1. tetragonal CrMnRuGe [I-4m2]: r2SCAN meta-GGA average Bader volume of Cr 10.8 Å^3, average Bader volume of Mn 11.2 Å^3, average Bader volume of Ru 17.2 Å^3, average Bader volume of Ge 15.6 Å^3
2. monoclinic TlCuPuSe2S [P2_1/m]: r²SCAN+rVV10 average Bader volume of Tl 30.1 Å^3, average Bader volume of Cu 13.5 Å^3, average Bader volume of Pu 19.5 Å^3, average Bader volume of Se 30.4 Å^3, average Bader volume of S 29.2 Å^3
3. orthorhombic NiRh6Ga5 [Immm]: r2SCAN meta-GGA average Bader volume of Ni 10.6 Å^3, average Bader volume of Rh 16.0 Å^3, average Bader volume of Ga 10.7 Å^3
4. orthorhombic CePuI4 [Imma]: r²SCAN+U average Bader volume of Ce 25.5 Å^3, average Bader volume of Pu 25.8 Å^3, average Bader volume of I 51.0 Å^3
5. tetragonal PuNI [P4/nmm]: r²SCAN+rVV10 average Bader volume of Pu 18.3 Å^3, average Bader volume of N 11.9 Å^3, average Bader volume of I 41.0 Å^3
6. MnCoRh4Ga2 [P4/mmm]: r2SCAN meta-GGA average Bader volume of Mn 9.9 Å^3, average Bader volume of Co 10.2 Å^3, average Bader volume of Rh 16.3 Å^3, average Bader volume of Ga 11.1 Å^3
7. Cs3CoO2 [Pnma]: r²SCAN+rVV10 average Bader volume of Cs 34.5 Å^3, average Bader volume of Co 26.1 Å^3, average Bader volume of O 16.9 Å^3
8. monoclinic Li2MnVSe4 [P2/m]: r2SCAN meta-GGA average Bader volume of Li 3.8 Å^3, average Bader volume of Mn 11.1 Å^3, average Bader volume of V 10.7 Å^3, average Bader volume of Se 30.3 Å^3
9. cubic Fr2CoCl6 [Fm-3m]: r²SCAN+U+rVV10 average Bader volume of Fr 38.8 Å^3, average Bader volume of Co 8.5 Å^3, average Bader volume of Cl 29.8 Å^3
10. orthorhombic NiPd3 [Pmm2]: r2SCAN meta-GGA average Bader volume of Ni 11.5 Å^3, average Bader volume of Pd 15.1 Å^3
11. cubic YbNi2Sn [Fm-3m]: r2SCAN meta-GGA average Bader volume of Yb 13.8 Å^3, average Bader volume of Ni 15.3 Å^3, average Bader volume of Sn 20.7 Å^3
12. Tl2BaPaF8 [I-4m2]: r2SCAN meta-GGA average Bader volume of Tl 29.0 Å^3, average Bader volume of Ba 24.9 Å^3, average Bader volume of Pa 16.9 Å^3, average Bader volume of F 15.5 Å^3
13. monoclinic Cs2Hg2NiBr8 [C2/m]: r²SCAN+U+rVV10 average Bader volume of Cs 35.7 Å^3, average Bader volume of Hg 25.4 Å^3, average Bader volume of Ni 12.7 Å^3, average Bader volume of Br 36.9 Å^3
14. orthorhombic La2AlSi [Amm2]: r2SCAN meta-GGA average Bader volume of La 26.8 Å^3, average Bader volume of Al 23.6 Å^3, average Bader volume of Si 33.5 Å^3
15. BiFeO [P2/c]: r²SCAN+rVV10 average Bader volume of Bi 30.6 Å^3, average Bader volume of Fe 11.0 Å^3, average Bader volume of O 12.6 Å^3
16. rhombohedral Ba2SrAs [R3m]: r²SCAN+rVV10 average Bader volume of Ba 38.0 Å^3, average Bader volume of Sr 89.9 Å^3, average Bader volume of As 46.7 Å^3